Formula, Space group, Case, Method, Result
GeLaNi (11-20) surface, No. 194, 6.2 Å thick film, DFT-HSE06, work function φ 3.43 eV
TaWO4, Pmn21, -, HSE12s+SOC, DOS within ~0.4 eV of EF 0.193 states/eV per atom